NbSn (110) (P2_13, #198)
functional: r²SCAN
work function φ: 4.24 eV

Ca6Pt5 (Immm), neutral Ca vacancy, Ca-rich
functional: r²SCAN
defect formation enthalpy ΔHf: 2.38 eV

YTaPt6 (P4/mmm, #123), Se interstitial defect (Se_i)
functional: r²SCAN
remark: with the framework broken
binding energy for single-Se insertion: -4.57 eV

PdSb2 (Pa-3)
functional: r²SCAN
bulk modulus K: 96 GPa

HfZr2 (11-22) (P6/mmm, #191)
functional: r²SCAN
specific surface energy: 1.91 J m⁻²

CdAl4As4S (Cm, #8)
functional: r²SCAN
crystallographic density Dx: 3.96 g cm⁻³
atomization energy per atom: 3.58 eV atom⁻¹

Ba2Ta2O7 (Imma, #74)
functional: DD-r²SCANH with spin-orbit coupling
calculated band-gap energy: 5.18 eV

PbCu2O2 (001) (C2/c, #15)
functional: r²SCAN
specific surface energy: 0.68 J m⁻²

Ca2PI (R-3m, #166)
functional: DD-RSH-CAM with spin-orbit coupling
calculated band-gap energy: 2.89 eV

Ta2WRe (Fm-3m, #225)
functional: r²SCAN
bulk modulus K: 281 GPa

MgInAlTe4 (110) (I-4, #82)
functional: r²SCAN
remark: may be polar
specific surface energy: 0.47 J m⁻²

CaZn2N2 (01-11) (P-3m1, #164)
functional: r²SCAN
specific surface energy: 1.17 J m⁻²

Pd7Te (Fm-3m, #225)
functional: r²SCAN
heat of formation: -0.12 eV atom⁻¹

KCdI3 (Pnma, #62)
functional: HSE06
calculated band-gap energy: 3.24 eV

Ag2HgGeTe2S2 (Fmm2, #42)
functional: r²SCAN+rVV10
heat of formation: -0.15 eV atom⁻¹

DyRhSb (Pnma)
functional: r²SCAN
remark: 4f moments left out
total magnetic moment per atom: 0.00 Bohr magnetons per atom

BaZr4S8 (R-3m, #166)
functional: r²SCAN+rVV10
mean atomic volume: 26.6 Å^3/atom

ordered Hf0.75Ti0.25O2 (I-42m, #121)
functional: HSE06
mean atomic volume: 10.9 Å^3/atom

NiGeSb (010) (Pbca, #61), spin-unpolarized
functional: r²SCAN+rVV10
work function φ: 4.61 eV

ordered BeGe0.5Si0.5N2 (I-4, #82), substitutional Tl impurity at the Ge site (Tl_Ge)
functional: the study of a defect (r²SCAN, against HSE06's band edges)
mid-gap defect formation energy in the most favourable chemical-potential limit: 5.09 eV

Au2Al (210) (Pnma, #62)
functional: r²SCAN
work function φ: 4.80 eV

Ca3SnTe4 (R-3m), (0001) surface
functional: r²SCAN
specific surface energy: 0.28 J m⁻²

Ge2Te3 (P-31c)
functional: r²SCAN
bulk modulus K: 11 GPa

Li3BN2 (I4_1/amd, #141)
functional: r²SCAN
total magnetic moment per atom: 0.00 Bohr magnetons per atom

Ti5VCo4 (P4/mmm)
functional: r²SCAN
heat of formation: -0.31 eV atom⁻¹

Ba3Lu2O7 (I4/mmm, #139)
functional: r²SCAN
remark: the magnetic order is undecided
maximum local magnetic moment: 0.30 μ_B
magnetisation μ0M: 0.12 T
abs(P(EF)): 90 %
energy change from FM to the most stable non-FM ordering: 3 meV per magnetic atom

Pr2HoSi2 (310) (P4/mbm, #127)
functional: r²SCAN
work function φ: 3.28 eV

La3Si2O (110) (C2/c, #15)
functional: r²SCAN+rVV10
specific surface energy: 0.92 J m⁻²

BiZn4Cr3(P2O7)4 (P1, #1)
functional: r²SCAN+U
G: 40 GPa
Young's modulus of elasticity: 103 GPa

CaCuIn3 (Pmma, #51)
functional: r²SCAN+rVV10
heat of formation: -0.36 eV atom⁻¹

CePt2In6Pb (I4/mmm, #139)
functional: r²SCAN+rVV10
remark: the magnetic order is undecided
maximum local magnetic moment: 0.97 μ_B
magnetisation μ0M: 0.00 T
abs(P(EF)): 0.00 %
energy change from FM to the most stable non-FM ordering: -2 meV per magnetic atom

ordered Ba0.875Sr0.125WN3 (111) (P1, #1)
functional: r²SCAN
specific surface energy: 0.68 J m⁻²